Calculated properties

PBEsol gives Mg substituting for In in Zr2InC (R-3m) (1 in 7) a substitution energy of 0.95 eV. PBEsol gives the Sn_Nb defect (5-fold site) in tetragonal Nb4BaO6 (P4/mmm, no. 123) (1 in 16) a substitution energy of 3.36 eV. HSE06 predicts that the Ni_Pd defect (site 2 of 3) in monoclinic Bi2Pd3S2 (C2/m, no. 12) (1 in 12) has a substitution energy of 0.18 eV. r2SCAN gives the Cl_S defect (site 1 of 4) in trigonal ordered Hf0.6Zr0.4S1.6Te0.4 (P-3m1, no. 164) (1 in 32) (remark: doubtful: it includes the strain energy of another functional's geometry) a substitution energy of 0.00 eV. SCAN gives Ru substituting for Pt in PtN2 (Pa-3) (1 in 8) (remark: doubtful: it includes the strain energy of another functional's geometry) a substitution energy of 1.22 eV. r2SCAN predicts that the Ru_Co defect in cubic Co6Ti2B (Fm-3m, no. 225) (1 in 24) (remark: doubtful) has a substitution energy of -0.16 eV. MS0 gives the Ir_Zr defect in Ruddlesden-Popper ZrBa2O4 (1 in 5) (remark: doubtful: it includes the strain energy of another functional's geometry) a substitution energy of 8.92 eV. r2SCAN+rVV10 gives the Sb_Fe defect in rhombohedral ferric oxide (R-3c, no. 167) (1 in 16) (remark: doubtful: the cells may be in different spin or electronic states, so their differences needn't come from the stated change) a substitution energy of -0.32 eV. vdW-DF-cx predicts that the Rh_Cr defect in C11b AlCr2 (I4/mmm, no. 139) (1 in 18) (remark: doubtful: it includes the strain energy of another functional's geometry) has a substitution energy of -0.96 eV. rVV10 predicts that the Ta_Ti defect in trigonal SnTiZrS6 (P3m1, no. 156) (1 in 4) has a substitution energy of 0.78 eV. r2SCAN predicts that the Rb_Ba defect in orthorhombic Cd2Ba (Imma, no. 74) (1 in 8) has a substitution energy of 1.06 eV. HSE06 predicts that Nb substituting for W (site 1 of 2) in W4MoC5 (P-6m2) (1 in 16) has a substitution energy of 0.03 eV. r2SCAN+D3(BJ)-ATM gives Y substituting for Cd in chalcopyrite CdGeAs2 (I-42d) (1 in 10) a substitution energy of -0.78 eV. vdW-DF-C09 predicts that the In_Pb defect (site 2 of 2) in rhombohedral Pb2IrLiO6 (R3, no. 146) (1 in 8) (remark: doubtful: it includes the strain energy of another functional's geometry) has a substitution energy of -0.50 eV. SevenNet-l3i5 (machine-learned potential) gives the Ca_Sr defect (site 2 of 2) in tetragonal Cu2Sr5O8 (I4/mmm, no. 139) (1 in 15) a substitution energy of -0.19 eV. r2SCAN gives Li substituting for Cu in Au3Cu2 (I4/mmm) (1 in 10) a substitution energy of -1.08 eV.